DFT results

OH-terminated a-Al2O3, reconstructed, then dosed with HCl at 5.4 nm⁻², recoil ejection of AlCl3 from the surface, kick along the outward normal to the group AlCl3 as a whole, which has 1 Al-O bond to the surface and whose Al lies 1.57 Å below the highest atom, 1.11 nm² cell at 0 K, one trajectory after a recoil of 5.273 eV / r²SCAN molecular dynamics (remark: may be off, as the trajectory didn't conserve energy well; a learned potential made the glass) / restoring force on AlCl3 at 19.3 fs 2.95 eV/Å / restoring force on AlCl3 at 41.8 fs 3.14 eV/Å / restoring force on AlCl3 at 73.3 fs 2.98 eV/Å / restoring force on AlCl3 at 158.8 fs 0.10 eV/Å / restoring force on AlCl3 at 337.3 fs -0.20 eV/Å / restoring force on AlCl3 at 464.8 fs -0.20 eV/Å